BH2Cl on Cu(111) by rev-vdW-DF2 (remark: this method missed its lab check on binding energies) → ΔG_ads (harmonic approximation, 200 °C, 10 Pa) 0.21 eV, ΔG_ads (harmonic approximation, 300 °C, 10 Pa) 0.46 eV, ΔG_ads (harmonic approximation, 400 °C, 10 Pa) 0.70 eV
Br* on Mo(110) by r²SCAN+rVV10//rev-vdW-DF2 (remark: the same calculation in rev-vdW-DF2 missed its lab check on binding energies) → ΔG_ads (harmonic approximation, 200 °C, 10 Pa) -3.22 eV, ΔG_ads (harmonic approximation, 300 °C, 10 Pa) -3.01 eV, ΔG_ads (harmonic approximation, 400 °C, 10 Pa) -2.81 eV
SiCl2 adsorbed on Si-terminated TiSi2(111) (Strukturbericht C54) by rev-vdW-DF2 (remark: this method missed its lab check on binding energies) → ΔG_ads (harmonic approximation, 200 °C, 10 Pa) -0.67 eV, ΔG_ads (harmonic approximation, 300 °C, 10 Pa) -0.42 eV, ΔG_ads (harmonic approximation, 400 °C, 10 Pa) -0.17 eV
O2 adsorbed on Si-terminated NiSi2(111) by r²SCAN+rVV10//rev-vdW-DF2 (remark: the same calculation in rev-vdW-DF2 missed its lab check on binding energies; some starts fell apart, so it may be short-lived) → ΔG_ads (harmonic approximation, 200 °C, 10 Pa) -0.73 eV, ΔG_ads (harmonic approximation, 300 °C, 10 Pa) -0.50 eV, ΔG_ads (harmonic approximation, 400 °C, 10 Pa) -0.28 eV